With HISS, we obtain for interstitial H in amorphous InGaZnO4 (cooled at 270 K/ps) (168-atom sample no. 8, Fermi level at the conduction band minimum, against ½H2) (remark: a learned potential made the glass; the activation energy is too high, to judge by measurements; the highest saddle's energy is only estimated) a ΔEf(min) + ΔEm(long-range) for charge state +1 of 0.65 eV.